When a (10-10)-oriented surface of Ge<sub>3</sub>Y<sub>2</sub>Zn<sub>6</sub> (space group P-62m, No. 189) (6.5 Å slab) is calculated with SG4, the work function Φ is 3.59 eV.
We ran rVV10 on a freestanding sheet of SSe<sub>7</sub>Sn<sub>2</sub>Ti<sub>2</sub> (space group Cm, No. 8) (thickness of 2 layers) (remark: doubtful) and found that its work function Φ is 5.90 eV.
When a freestanding sheet of MoNb<sub>2</sub>Se<sub>6</sub> (space group C2/m, No. 12) (thickness of 2 layers) is calculated with r²SCAN, the work function Φ is 5.39 eV.
We ran r²SCAN+D3(BJ) on a freestanding sheet of InSe<sub>3</sub>Y (space group P3m1, No. 156) (thickness of 2 layers) (remark: doubtful) and found that its work function Φ is 7.08 eV.
We ran r²SCAN on a (11-20)-oriented surface of Co<sub>2</sub>P<sub>2</sub>Zr (space group P-3m1, No. 164) (7.3 Å slab) and found that its work function Φ is 4.36 eV.
When a (110)-oriented surface of Ru<sub>3</sub>ScTi<sub>2</sub> (space group P4/mmm, No. 123) (8.7 Å slab) is calculated with r²SCAN, the work function Φ is 4.37 eV.
We ran r²SCAN on the (001) surface of CaIrP (space group P213) (12.3 Å film) and found that its work function Φ is 3.87 eV.
We ran PBEsol on a (110) slab of Al<sub>3</sub>Cu<sub>4</sub>W (thickness ~8 Å, Pt replacing the outermost Al atoms) and found that its work function Φ is 4.89 eV.